Calculated properties

Crystal  Space group  Case  Functional  Remark  Result
H/Ge(110)  -  neutral Sb atom on Ge's site, 1.36 nm² simulation cell  rev-vdW-DF2//r2SCAN+rVV10  r2SCAN+rVV10 missed its lab check  surface segregation energy from the 6th atomic layer, negative if favorable 0.07 eV; ΔE_seg(L6→L2), negative for favourable segregation 0.07 eV; segregation energy from the sixth atomic layer to the third atomic layer, negative if favourable 0.03 eV; energy change on moving the atom from the sixth to the fourth layer 0.00 eV; segregation energy from the sixth atomic layer to the top atomic layer, with that site's H gone to the gas as ½ H2 (negative if favourable) -1.22 eV
amorphous InGaZnO4 with a low mass density of 4.75 g cm⁻³  -  O atom (bonded to 1 In, 1 Ga and 2 Zn; 3.48 Å from the defect) at an O vacancy (charge +2; the missing O was bonded to 2 Ga and 1 Zn; nearest metals Ga at 2.5 Å, Ga at 2.9 Å, Zn at 3.0 Å, Ga at 3.6 Å and In at 3.8 Å)  LAK on r2SCAN geometries  such values missed their lab check; a learned potential made the glass  ¹⁷O quadrupolar coupling constant C_Q 3.24 MHz
atomic O adsorbed on Ir(111) precovered with 2.9 PF3 per nm²  -  1.03 nm² cell  RPBE//rev-vdW-DF2  the same calculation in rev-vdW-DF2 missed its lab check on clean surfaces  E_f (vs. H2O(g), H2(g)) 0.98 eV; shift in adsorption energy vs. the clean surface (positive if weaker) 0.13 eV
acac* + H2O* → Hacac* + OH* on Co(0001)  -  Hacac: acetylacetone (enol), acac: acetylacetonate  harmonic transition-state theory on r2SCAN+rVV10//rev-vdW-DF2  the same calculation in rev-vdW-DF2 missed its lab check on barriers  log₁₀(k_1/s⁻¹), forward step, per site with θ = 1 for each adsorbed reactant, T = 200 °C 6.2; log₁₀(k_1/s⁻¹), forward step, per site with θ = 1 for each adsorbed reactant, T = 300 °C 7.1; log₁₀(k_1/s⁻¹), forward step, per site with θ = 1 for each adsorbed reactant, T = 400 °C 7.8; log10(k_rev/s⁻¹) at 300 °C, per site at unit coverages 8.5
amorphous In-Ga-Zn oxide (In:Ga:Zn = 1:2:1)  -  O atom (bonded to 2 In and 2 Ga; 2.74 Å from the defect) at an O vacancy holding two H (charge 0; as two H on metals; the missing O was bonded to 3 In; nearest metals In at 2.1 Å, In at 2.1 Å, In at 2.1 Å, Ga at 3.2 Å and Zn at 3.7 Å)  DFT-r2SCAN  not checked against measurements; a learned potential made the glass; with the core hole its sign may differ  O 1s XPS binding energy shift (initial-state approximation) referenced to the mean of all O sites in the defect-free film 0.04 eV; O 1s binding energy shift in the initial-state approximation, relative to the same atom without the defect 0.13 eV
adsorbed Ta monomer at a type-B step (triangular microfacet) on Cu(111)  -  -  transition-state theory on PBEsol with r2SCAN+rVV10's prefactor  the same calculation in r2SCAN+rVV10 missed its lab check on barriers; the adatom is metastable, as it's lower once it enters or rearranges the surface; functionals disagree on its spin; the prefactor is assumed, and may be tenfold off; only a scale, as the barrier is under 3 kT  per-path rate constant for interlayer exchange down the step at 25 °C 3.4e+11 s⁻¹; per-path rate constant for interlayer exchange down the step at 100 °C 4.6e+11 s⁻¹; per-path rate constant for interlayer exchange down the step at 250 °C 6.5e+11 s⁻¹; per-path rate constant for interlayer exchange down the step at 400 °C 7.9e+11 s⁻¹
initially bare RuAl(110), after adsorbing 16.0 F per nm²  -  1.00 nm² cell  r2SCAN+rVV10  a rebuilt layer, which a real surface needn't reach; r2SCAN+rVV10's magnetism here may be an artefact  initial-state mean Bader charge of the surface aluminum atoms that go on to bond 1 added F 1.72 e; average Bader charge on surface Al atoms with 1 added F, after surface modification 2.00 e; mean d(Al–Ru) of intact back bonds, pre-modification, surface Al receiving 1 added F 2.571 angstrom; mean bond distance from surface Al carrying 1 added F to its back-bonded Ru neighbors, intact bonds, after modification 2.550 angstrom
loss of Cl⁻ from CHClBrI on gas-phase electron attachment to leave neutral CHBrI  -  -  r2SCAN-D4//ωB97X-D3(BJ)  not checked against measurements  thermochemical onset at 0 K -0.59 eV
a 5-atom Ru cluster on bare monoclinic HfO2(-111)  -  lowest form found, unreacted with the surface  r2SCAN+rVV10  this method missed its lab check  E/atom above the bulk metal 2.43 eV; per-atom atomization energy of the supported cluster, to free atoms and the bare surface 4.24 eV; splitting energy into 3-atom + 2-atom adsorbed clusters 3.21 eV
transition state of the gas-phase reaction Mo(CO)5 + cyclo[NHSiH2NHSiH2] → MoH(cyclo[NSiH2NHSiH2])(CO)5  -  singlet path; second reactant: a molecular model of a silazane ring of two Si; surface modeled: silicon nitride  ωB97X-D3(BJ)  -  magnitude of the imaginary vibrational frequency 1066 cm^-1; length of the extra carbon-hydrogen bond connecting the two reaction partners 1.75 angstrom; MBO(C–H) for the additional bond between reactants 1 and 2 0.18; net charge of the first reactant fragment from Hirshfeld population analysis 0.27 e
Ca-Ta co-doped wurtzite AlN with 25% Ca and 12.5% Ta on the cation sites  -  zero pressure, one Al30Ca12Ta6N48 SQS, single-domain state  DFT-HSE06  the same calculation in r2SCAN+rVV10 missed its lab check  d33 piezoelectric coefficient 27.0 pm/V; d31 piezoelectric coefficient -8.6 pm/V; d15 piezoelectric coefficient -4.3 pm/V; effective thin-film piezoelectric constant d33,f, clamped in plane, along c 14.10 pm/V
the reaction SiCl* + H* → HCl* + Si* on Si-terminated NbSi2(10-12)  -  -  r2SCAN+rVV10//rev-vdW-DF2  the same calculation in rev-vdW-DF2 missed its lab check  energy barrier measured from the isolated adsorbed reactants 2.05 eV
clean (11-20)-oriented GaN surface  -  reaction GeH4(g) → GeH3* + H* (dissociative adsorption; GeH3 goes to the Ga atom and H to the N atom) at two bonded surface atoms (bare Ga and bare N), computational cell spanning 1.14 nm^2  RPBE//r2SCAN+rVV10  not checked against measurements  E(pre-reaction complex) − E(surface) − E(gas-phase reactant) 0.16 eV; energy of reaction from isolated reactants to product -0.98 eV
single W atom on freestanding 1H-NbS2 monolayer with an S divacancy formed by removing the top and bottom S atoms of one column  -  at its final position after adsorption  rev-vdW-DF2  -  Bader charge on the W atom 0.19 e; minimum W–S separation 2.41 angstrom; minimum W–Nb separation 2.50 angstrom
clean Ru(0001)  -  reaction HfCl4 → HfCl3* + Cl* at a full inhibitor layer of butylamine (bound by BuNH2 → C4H10N* + ½ H2; 2.5 per nm²), 1.57 nm² periodic slab model  r2SCAN+rVV10  the inhibitors move aside, over an unknown barrier  partial charge of the reacting Ru atom at the transition state from Bader analysis -0.10 e; partial charge of the reacting Hf atom at the transition state from Bader analysis 2.12 e; partial charge of the reacting Cl atom at the transition state from Bader analysis -0.56 e
bixbyite indium oxide  #206  Mg substituting for In paired with an O monovacancy (Mg_In–V_O), charge +2, spin 1/2, on the In site with 6 O at a mean 2.19 Å, about C1 symmetry, nucleus: In with 5 O at 2.10 to 2.21 Å, 2.61 Å from the atom with the most spin  DFT-HSE06  the isotropic part lacks core polarization  ¹¹⁵In HFC tensor principal value closest to zero -152 MHz; A(¹¹⁵In) principal value (second largest in magnitude) -155 MHz; largest-magnitude principal value of the ¹¹⁵In hyperfine tensor -156 MHz
amorphous SiO2 with 4.1 OH/nm²  -  reaction Ru(tmm)(CO)3 → Ru(tmm)(CO)2* + CO (Ru(tmm)(CO)3 = tricarbonyl(trimethylenemethane)ruthenium) at a full inhibitor layer of CF3COOH (bound by CF3COOH + OH* → C2O2F3* + H2O; 3.4 per nm²), 1.45 nm² periodic slab model  rev-vdW-DF2//r2SCAN+rVV10  not checked against measurements; one patch of a glass that a learned potential made; the separated products may be too high; the slab has a lower form  ΔE_rxn (separated reactants → separated products) 1.90 eV
W on Mo's site beside an adatom of H in free-standing monolayer 2H-MoS2  -  -  DFT-HSE06  such values missed their lab check  (+/0) thermodynamic transition level above the valence band edge 1.25 eV; (+/0) thermodynamic transition level below the conduction band edge 0.97 eV; charge-state transition energy E(+1/0) on the absolute vacuum scale -5.13 eV
the aqueous equilibrium [Ga(H2O)6]³⁺ + C3H3NS ⇌ [Ga(C3H3NS)(H2O)5]³⁺ + H2O  -  ligand, in any protonation state: thiazole  r2SCAN-D4/SMD//B3LYP-D4 with no outer waters  the same calculation in ωB97M-V/SMD missed its lab check; the method's mean absolute error on like measurements is 8.8 log units  common logarithm of the equilibrium binding constant at 25 °C 1.5
ZrO2 in the tetragonal P42/nmc phase with 12.5% germanium substitution on the cation sublattice  -  fully relaxed, single Zr28Ge4O64 SQS  DFT-r2SCAN  the same calculation in r2SCAN+rVV10 missed its lab check; the tetragonal cell is distorted, and is tetragonal only on average  orientationally averaged static dielectric constant, clamped cell 39.0; lowest eigenvalue of the clamped static dielectric tensor 19.0; intermediate principal value of the clamped static dielectric tensor 42.1; highest principal static relative permittivity at constant strain 55.7
β-gallium oxide  -  C substituting for O (C_O), O site, CN = 3 (Ga), d_avg = 1.87 Å, M = 1 μB (q = +5), 0 μB (q = +4)  DFT-r2SCAN  it has rearranged away from the named sites; the same atoms are lower as another defect; an unsure charge correction; one charge would lose its carrier to a band; such energies were too low in their lab check  classical (Franck-Condon) emission energy for radiative electron capture at charge +5 1.23 eV
anatase TiO2 with 2 Sc for Ti and 1 W for Ti in 8 formula units  -  lowest arrangement found, stress-free, space group Cm  r2SCAN+rVV10  not checked against measurements  shortest unit-cell edge 3.823 angstrom; second-longest unit-cell edge 3.830 angstrom; longest lattice parameter 9.776 angstrom; cell volume per formula unit 35.78 Å³; maximum displacement d_max from ideal sites 0.15 angstrom
zinc blende indium arsenide  #216  Si substituting for In (Si_In), 1×10²⁰ cm⁻³ of defects in the +1 charge state, neglecting phonon-carrier scattering  PBEsol (partly with r2SCAN force constants) + T-matrix and Boltzmann transport  the same calculation in r2SCAN missed its lab check on dopants that give free carriers; the host's gap nearly or wholly closes in this functional  average phonon-defect relaxation rate 1/τ at 0.5 THz, mass mismatch only 0.041 ns⁻¹; average phonon-defect relaxation rate 1/τ at 1 THz, mass mismatch only 0.96 ns⁻¹; average phonon-defect relaxation rate 1/τ at 1.5 THz, mass mismatch only 14 ns⁻¹; average phonon-defect relaxation rate 1/τ at 2 THz, mass mismatch only 34 ns⁻¹
gas-phase dissociative ionization e⁻ + BHMe → BMe⁺ + H + 2 e⁻  -  -  B2GP-PLYP-D3(BJ)//ωB97X-D3(BJ)  not checked against measurements  thermochemical onset at 0 K 11.81 eV